{"formula": "cubic cobalt metal", "sg": "No. 225", "case": "free-standing wire, 0.87 nm across and running along [110],, 14-atom repeat unit", "xc": "PBEsol", "mean change in bond length on relaxing from the ideal cut [%]": -1.5, "largest distance between nuclei across the wire [Å]": 7.2}
{"formula": "trigonal Pt₂Al₃", "sg": "No. 164", "case": "free-standing wire, 0.98 nm across and running along [21̄1̄0],, modeled as a periodic Al₁₂Pt₈ cell of 20 atoms", "xc": "r²SCAN", "remark": "partly reconstructed from the ideal cut", "mean change in bond length on relaxing from the ideal cut [%]": -0.7, "largest distance between nuclei across the wire [Å]": 9.7}